First-principles data

DFT-PBEsol gives Li₄RbCsAsP (space group Pmm2) a bulk modulus of 21 GPa.
MACE-MPA-0 (machine-learned potential) predicts that RuWMo₄ (space group P4/mmm) has a bulk modulus of 289 GPa.
rVV10 gives Ta₂ZrHfSe₈ (space group C2/m) a bulk modulus of 39 GPa.
hybrid DFT (HSE06) predicts that NiIr₃Si₂ (space group P4̄m2) has a bulk modulus of 253 GPa.
SevenNet-0 (machine-learned potential) predicts that ScYLa₂O₆ (space group R3) has a bulk modulus of 125 GPa.
HISS gives ZnAgAu₂ (space group P4/mmm) a bulk modulus of 121 GPa.
PET-OMat-S (machine-learned potential) gives GaCsAsH (space group P3m1) a bulk modulus of 29 GPa.
DFT-PBEsol gives GaB₄P₄Sb (space group I4̄) a bulk modulus of 134 GPa.